First-principles data

1. ordered In₀.₈Ga₀.₂As (#82): PBEsol+D3 calculated band gap 0.00 eV [measured: In0.8Ga0.2As (alloy, F-43m): band gap 0.51 eV (film, 300 K, direct, epitaxial single crystal on (100) GaAs, n = 1e17 to 1e18 cm-3, electroreflectance)]
2. In₃WO₃F₃ (#146): r²SCANh calculated band gap 2.31 eV
3. Ir₃Rh₂ (110) (#139), thickness t = 5.7 Å: HSE06 calculated band gap 0.00 eV
4. TbIrSi₃ (#107): HSE12 calculated band gap 0.00 eV
5. ordered CoPTe₀.₆₂₅Se₀.₃₇₅ (#1): SOGGA calculated band gap 0.24 eV
6. Mn₂FePtNi₄Pd₄ (#1): HSE06 calculated band gap 0.00 eV
7. Ge2SnTe4 (C2/m): MS1 calculated band gap 0.00 eV
8. KLiZnTe₂ (#119): HSE06 calculated band gap 2.36 eV
9. Sc2NO (C2/c), (001) surface, 4.4 Å film: HSE06 calculated band gap 0.00 eV
10. AlB2-type HfB2 (P6/mmm), (10-11) surface, 6.4 Å film: HSE03 calculated band gap 0.00 eV [measured: bulk HfB2 (P6/mmm): band gap 0 eV (a metal, no gap)]
11. LiYS₂ (001) (#141), thickness t = 11.0 Å: HISS calculated band gap 3.19 eV
12. HgIn₂PbBr₄ (#12): HSE06 calculated band gap 1.61 eV
13. MgAg₃ZnGa (100) (#11), thickness t = 22.2 Å: r²SCAN+SOC calculated band gap 0.00 eV
14. ScIrCoGa (110) (#216), thickness t = 6.4 Å: PBEsol calculated band gap 0.00 eV
15. Cu₂Ni₃Ge₂ (#166): r2SCAN calculated band gap 0.00 eV
16. LaYFe₂CGe₂ (#8): r2SCAN calculated band gap 0.00 eV